compound	functional	shortest bond from adsorbate Ru to surface Ru [Å]	shortest bond from adsorbate C to surface Ru [Å]	shortest bond from adsorbate Cl to surface Ru [Å]	Ru-C bond length within the adsorbate [Å]	C-O bond length within the adsorbate [Å]	Ru-Cl bond length within the adsorbate [Å]
RuCl2(CO)2/Ru(0001)	rev-vdW-DF2	2.43	2.05	2.50	2.01	1.18	2.63